Calculations on a fluorine substitutional on sulfur in Zn4SeS3 in P-43m, No. 215 (alloy with ordered site occupancies) with HSE06 (remark: this method missed its lab check) yield a highest stable charge q of 1 e and a lower limit of the stable charge states of -1 e.

With harmonic transition-state theory on RPBE//rev-vdW-DF2, we obtain for the reaction Co(tmeda)Cl2* → CoCl2* + tmeda* on Co/Si-terminated CoSi(100) precovered with 10.2 H per nm² (1.56 nm² cell, tmeda: tetramethylethylenediamine) (remark: the barrier may be too high, as the path starts above the reactants' lowest state; only an estimate, as no saddle converged; may be too fast, as any rise to the separated fragments isn't counted; the reactant is unbound in this method, so this means little) a log10 of the forward rate constant in s⁻¹ at 200 °C of 13.0, a log10 of the forward rate constant in s⁻¹ at 300 °C of 13.1 and a log10 of the forward rate constant in s⁻¹ at 400 °C of 13.1.

Calculations on the aqueous cleavage of the Ge-H bond of Ge(GeH3)3-H (a cluster model of germanium) by F⁻ with NH4⁺ (reactants plus 3 explicit H2O, preformed etchant complex conc. 1 M, direct non-adduct route) with r²SCAN-D4/SMD//B3LYP-D4 (remark: this method missed its lab check) yield a relative Gibbs energy of the pre-reactive complex (25 °C, separated reactants as zero) of 25.3 kJ mol⁻¹, a Gibbs energy of activation Δ‡G from separated reactants (germanium–fluorine bond formation, germanium–hydrogen bond cleavage and hydrogen transfer, T = 25 °C) of 134.3 kJ mol⁻¹ and a Gibbs free energy of the product complex relative to the separated reactants at 25 °C of 55.1 kJ mol⁻¹.

Calculations on single-atom H adsorbate on the Rh(100) facet with rev-vdW-DF2 yield a net atoms-in-molecules (AIM) charge of the adsorbate of -0.16 e, an adsorbate-induced work function change, one adsorbate per 1.16 nm² of 0.04 eV and an upper end of the adsorbate's harmonic vibrational spectrum of 1284 cm^-1.

Calculations on the sulfur-platinum pair (S(Si)–Pt(Si)) in silicon-I (charge -1, spin 1/2, about Cs symmetry, nucleus: Pt with 4 Si at 2.35 to 2.79 Å and 1 S at 2.40 Å, part of the defect and with the most spin) with PBEsol on HSE06 geometries (remark: this charge is never the stable one) yield a net unpaired spin inside the atomic Voronoi polyhedron of 0.166 electrons.

With r²SCAN, we obtain for lanthanum diffusion via vacancies in AlTa2C in P6_3/mmc, No. 194 (Al-site substitutional–vacancy pair, vacancy also on the Al site) (remark: this method missed its lab check; an upper bound; diffusion in real samples may be far faster) an activation energy of diffusion with equilibrium vacancies, referenced to bulk Al of 3.13 eV.

With RPBE//r²SCAN+rVV10, we obtain for the ligand transfer F* + Si(CH3)3(NMe2) → NMe2* + SiF(CH3)3, which hands NMe2 to a top Sc atom (originally bonded to 5 F) on ScF3(100) slab at its fivefold-coordinated site (lateral cell area of 1.62 nm²) (remark: not checked against measurements) a reactant adsorption energy before reaction (negative means binding) of 0.11 eV, a reaction energy before product desorption, relative to the separated reactants of 0.76 eV and a ΔE_rxn (separated reactants → separated products, lowest-energy surface configuration found) of 0.54 eV.

With HSE06, we obtain for an antimony substitutional on yttrium in cubic yttrium oxide in Ia-3, No. 206 (charge +1, spin 1/2, on the Y site with 6 O at a mean 2.28 Å, about C3 symmetry, nucleus: Y with 6 O at 2.24 to 2.32 Å, 4.02 Å from the atom with the most spin, mean of 3 alike) (remark: this charge is never the stable one; the isotropic part lacks core polarization) a smallest-magnitude principal value of the ⁸⁹Y hyperfine tensor of -2.89 MHz, an yttrium-89 principal hyperfine coupling of intermediate magnitude of -2.94 MHz and a ⁸⁹Y principal hyperfine coupling constant (largest in magnitude) of -4.01 MHz.

Calculations on acid hydrolysis of the Si-C bond of SiF3-C6H5 by H3O⁺ in water (cluster model of an as-deposited or plasma-treated low-k film) (3 additional explicit water molecules, 1 M etchant, associative pathway, not the lowest path found) with r²SCAN-D4/SMD//B3LYP-D4 (remark: this method missed its lab check; probably too high, as the hydronium must stay beside the bond) yield a largest free energy barrier at 25 °C measured from the reactants or any preceding minimum of 130.4 kJ mol⁻¹.

Calculations on the titanium-carbon pair (Ti(Si)–C(Si)) in beta-silicon nitride (charge +1, spin 1/2, about C1 symmetry, nucleus: Ti with 4 N at 1.85 to 1.97 Å, part of the defect, 3.33 Å from the atom with the most spin) with r²SCAN on HSE06 geometries (remark: transition-metal guests' couplings missed their lab check; in a test radical the isotropic part was over 25% off the all-electron value) yield an isotropic HFCC of titanium-47 of 0.76 MHz and a dipolar hyperfine constant T for ⁴⁷Ti (A∥ = a_iso + 2T) of 0.12 MHz.

Calculations on the lanthanum-aluminum pair (La(Hf)–Al(Si)) in hafnon (hafnium silicate) (charge -1, spin 1/2, about C1 symmetry, nucleus: La with 8 O at 2.30 to 2.48 Å, part of the defect, 4.8 Å from the atom with the most spin) with PBEsol on HSE06 geometries yield a net unpaired spin inside the atomic Voronoi polyhedron of 0.013 electrons.

With DD-PBE0 on HSE06 geometries, we obtain for a substitutional manganese dopant in diamond-cubic germanium (at the measured lattice, charge -1, spin 2, about Cs symmetry, nucleus: Ge with 4 Ge at 2.42 to 2.46 Å, 4.06 Å from the atom with the most spin, mean of 2 alike) a net unpaired spin inside the atomic Voronoi polyhedron of 0.017 electrons.

Calculations on the etch step SF4(g) → F (on 2 Zn) + SF3 (on 1 O) (SF4 breaking its S-F bond) on pristine wurtzite ZnO(10-10) (periodic slab with a lateral area of 1.34 nm²) with r²SCAN+rVV10 (remark: the path starts from an adduct; the saddle covers only a later part of the step) yield a ΔZPE‡ (relative to the adsorbed state) of 0.00 eV.

Calculations on the reaction Se-Se + H2 → Se-H + H-Se of one molecule with one Se-Se bond in amorphous phase of GeSe2 (avg. over 2 typical bond sites) with PBE0-D3(BJ) on r²SCAN+rVV10 geometries (remark: the same calculation in r2SCAN+rVV10 missed its lab check on reaction energies; a learned potential made the glass) yield a reaction energy relative to the gas-phase molecule and the pristine glass (negative = exothermic) of -0.07 eV.

With HSE06, we obtain for Ti on Mo's site in free-standing monolayer MoSSe (Janus 2H) (remark: such sites, shapes and spins missed their lab check) a q_Bader(Ti), charge state -1 of 1.66 e, an overall spin moment when the charge is -2 of 0.0 μ_B, a Ti–S bond length to the nearest neighbor (q = -2) of 2.40 angstrom and a q_Bader(Ti), charge state -2 of 1.65 e.

With ωB97X-D3(BJ), we obtain for the first-order saddle point on the gas-phase ligand-exchange pathway from SiHF3 + AlH3 to SiH2F2 + AlH2F (S = 0 pathway) a distance between the Si and F atoms of the bond being broken of 1.81 angstrom, a Mayer bond order (MBO) of the Si–F bond being broken of 0.61, a distance between the Al and H atoms of the bond being broken of 1.70 angstrom, a Mayer bond order (MBO) of the Al–H bond being broken of 0.48, a d(Si–H) of the forming bond of 1.68 angstrom and a BO_Mayer(Si–H) of the forming bond of 0.49.

Calculations on the etch step (*NH)2(*O)SiF + H2O(g) → (*NH)2SiF(OH) + *OH (H2O breaking the Si-O back bond) on a-Si2N2O (1.7 NH2 nm⁻², 3.4 OH nm⁻², 3.4 NH nm⁻²) (reactant geometry at the Si center: r(Si-F) = 1.59 Å, r(Si-O) = 1.64 Å, r(Si-N) = 1.69, 1.71 Å, the 1.64 Å bond dissociates, in-plane cell area 1.18 nm²) with r²SCAN+rVV10 (remark: one patch of a glass that a learned potential made; one site of one small amorphous model; the surface is metastable, as it has a lower form) yield a Si-O distance at the transition state (a bond that the reaction forms) of 1.85 Å, a O-H distance at the transition state (a bond that the reaction forms) of 1.17 Å, a scissile O–H bond length in the transition structure of 1.26 angstrom, a scissile Si–O bond length in the transition structure of 1.98 angstrom and a lower limit of the transition-state imaginary vibrational frequency of 867 cm^-1.

Calculations on O migration by the interstitial mechanism in V2AlC in P63/mmc (at the highest saddle for diffusion in three dimensions, O next to 6 V, host C displaced off the lattice sites) with r²SCAN (remark: rough, from a coarse k-mesh) yield a defect relaxation volume of 8.0 Å^3.

With LC-ωPBE-D3(BJ)/SMD//B3LYP-D4, we obtain for the aqueous cleavage of the Si-O bond of Si(CH2CH2CF3)(OH)2-OSiH3 (a cluster model of a low-k film or a silane's monolayer) by water (helped by H3PO4) (3 additional explicit H₂O, etchant at 1 mol L⁻¹, associative reaction path) (remark: this method missed its lab check; in ωB97M-V/SMD it lies below a neighboring minimum, so is no barrier from that side) a relative Gibbs energy of TS1 (Si-O formation, 25 °C, separated reactants taken as zero) of 75.4 kJ mol⁻¹ and a relative free energy of the second transition structure (H transfer) at 25 °C, with the sum of the isolated reactants set to zero of 87.7 kJ mol⁻¹.

With r²SCAN molecular dynamics, we obtain for the recoil ejection of Al from the surface of amorphous Al2O3 bearing OH, in a rearranged configuration (one trajectory with 20.33 eV imparted along the outward normal to Al lying 3.04 Å below the uppermost atom and held to the surface by 4 Al-O bonds, 1.11 nm² surface cell at 0 K) (remark: a learned potential made the glass) a normal kinetic energy of the Al atom at 4.53 fs of 18.77 eV, a normal kinetic energy of the Al atom at 9.34 fs of 15.89 eV, a normal kinetic energy of the Al atom at 13.73 fs of 12.88 eV, a normal kinetic energy of the Al atom at 19.75 fs of 9.10 eV, a normal kinetic energy of the Al atom at 26.98 fs of 6.40 eV and a normal kinetic energy of the Al atom at 33.96 fs of 5.06 eV.

With harmonic transition-state theory on rev-vdW-DF2, we obtain for the reaction Ir(chd)* → Ir(cyclo[CH2CHCHCHCHCH])* + H* on Ir(100) (chd: 1,3-cyclohexadiene) (remark: this method missed its lab check on barriers) a log10 of the forward rate constant in s⁻¹ at 200 °C of 8.8, a log10 of the forward rate constant in s⁻¹ at 300 °C of 9.3, a log10 of the forward rate constant in s⁻¹ at 400 °C of 9.6 and a log10(k_rev/s⁻¹) at 300 °C, per site at unit coverages of 4.9.

Calculations on a rhodium substitutional on carbon in silicon carbodiimide nitride in Aea2, No. 41 with DD-RSH-CAM yield a no-phonon line energy for hole trapping by the defect in charge state -1 of 4.22 eV, a reorganisation energy λ for hole capture by a centre of charge -1 of 1.55 eV, an avg. phonon energy (h⁺ capture at q = -1) of 70 meV, a lower bound on the Huang–Rhys factor S for hole capture in charge state -1 of 22.1, a classical NMP hole-capture barrier (initial charge state -1) of 1.16 eV and a photoluminescence peak energy for radiative recombination of a valence-band hole with the defect in charge state -1 of 2.68 eV.

With HSE06, we obtain for N_O with added H near the a-HfO2/a-In2O3 interface (a-In2O3 side of interface 1, d = 0.6 Å) (remark: one site in one model; the passivant doesn't stay bonded at the defect; its depth differs with its charge) a total spin moment in charge state +1 of 1 μ_B and a highest Hirshfeld atomic spin density, on N, q = +1 of 0.81 μ_B.

With r²SCAN+rVV10, we obtain for a gain peak (mostly the symmetric C-H stretch of CH3 bonded to N) in the infrared difference spectrum (after less before, reacting groups only, field normal to the surface, 20 cm-1 line width) of the step Ge-O-H* + Hf(NMe2)4 → Ge-O-Hf(NMe2)3* + HNMe2 (earlier: GeCl4 binds at O-H and loses Cl as HCl, then H2O replaces the grafted group's Cl with OH, releasing HCl (three times)) on alpha-cristobalite SiO2 (101) surface carrying 4.9 × 10¹⁴ single silanols/cm² (lateral cell size 1.6 nm²) (remark: such values missed their lab check in r2SCAN+rVV10; the product may have lower forms) a harm. freq. of 2936 cm^-1.